Within DFT-r2SCAN, AgCoRhNb (space group Pmmm) (+1% isotropic strain within the (001) plane) is found to have a density of states within about 0.2 eV of the Fermi level of 0.248 states/eV per atom, a mean Fermi velocity of 3.907 10⁵ m/s, an energy relative to the unstrained cell of 2.772 meV/atom and a mean in-plane stress, positive in tension of 3.199 GPa.
Within AM05, Pd3Sn2Sb2 (space group Cm) is found to have a density of states within about 0.2 eV of the Fermi level of 0.359 states/eV per atom.
TaC (space group P-62m) was studied in DFT-PBEsol, where its density of states within about 0.2 eV of the Fermi level equals 0.595 states/eV per atom.
ZrTa2HfSi4 (space group Pmm2) (+1% isotropic strain within the (001) plane) was studied in DFT-PBE, where its density of states within about 0.2 eV of the Fermi level equals 0.439 states/eV per atom and its mean in-plane stress, positive in tension equals 2.083 GPa.